Crystal & Space group & Case & Method & Computed band gap [eV] \\
\hline
Fe4Al3CrO12 & R3 & - & r2SCAN+U & 2.3 \\
AgRhF4 & P-421m & - & HSE06 & 2.9 \\
Li4Zn2Fe3S7 & C2 & - & r2SCAN & 0.4 \\
LiAl2SbO6 & R3 & - & HSE06 & 5.1 \\
Ba2GaGeN & P2_1/m & - & r2SCAN & 0.1 \\
Pt2ZrIn & P6_3/mmc & - & r2SCAN & 0.0 \\
BaBiO2Br & C2/m & - & HSE06 & 4.5 \\
MgBeS2 & P3m1 & - & r2SCANh & 4.0 \\
LiLaO2 & P21/c & - & PBE & 3.8 \\
CaCdSi2O6 & C2/c & - & HSE06 & 5.4 \\
Na2InSb & Fm-3m & - & HSE06 & 0.2 \\
Li2BeF4 & I-42d & start: r²SCAN & GW (G0W0 from r2SCAN) & 13.5 \\